First-principles data

Formula	Space group	System	Functional	Remark	C 1s ΔBE (initial state, defective minus perfect crystal, 3-atom average at 2.4 Å from the defect center) [eV]	Si 2p ΔBE (initial state, defective minus perfect crystal, 3-atom average at 2.8 Å from the defect center) [eV]	C 1s ΔBE (initial state, defective minus perfect crystal, 4-atom average at 3.3 Å from the defect center) [eV]	Si 2p ΔBE (initial state, defective minus perfect crystal, 3-atom average at 3.7 Å from the defect center) [eV]	Defect-induced change in the 1s binding energy of one carbon atom 3.8 Å from the center of the defect (initial-state model, relative to the perfect crystal) [eV]	Defect-induced change in the 1s binding energy of one carbon atom 4.2 Å from the center of the defect (initial-state model, relative to the perfect crystal) [eV]
4H-SiC	P63mc	Mg on Si's site next to S on C's site, 4H polytype, charge 0, on the Si site with 4 C at 1.88 to 1.89 Å and the C site with 4 Si at 1.89 Å	r2SCAN	such values missed their lab check	-1.28	0.64	0.23	-0.31	0.08	0.32